* monoclinic hafnium(IV) oxide, F interstitial (F_i), net spin 2 μB at charge +1 and 1 μB at charge 0, in a metastable form at charge 0: HISS (remark: the same atoms are lower as another defect; from an extrapolated curve; such values missed their lab check) relaxation energy in charge state +1, from the equilibrium geometry of charge state 0 1.56 eV, dimensionless Huang–Rhys coupling constant S for the defect relaxing in charge state +1 from its charge 0 geometry 48
* rutile tin(IV) oxide (P42/mnm, tetragonal), Sn-site W (W_Sn), net spin 0 μB at charge +2 and 1 μB at charge +1: DD-r2SCAN (remark: such values missed their lab check) relaxation energy in charge state +2, from the equilibrium geometry of charge state +1 0.94 eV, dimensionless Huang–Rhys coupling constant S for the defect relaxing in charge state +2 from its charge +1 geometry 20, effective phonon energy ħΩ in charge state +2, along the +2/+1 configuration coordinate 39 meV, relaxation energy in charge state +1, from the equilibrium geometry of charge state +2 0.94 eV, dimensionless Huang–Rhys coupling constant S for the defect relaxing in charge state +1 from its charge +2 geometry 21, effective phonon energy ħΩ in charge state +1, along the +2/+1 configuration coordinate 39 meV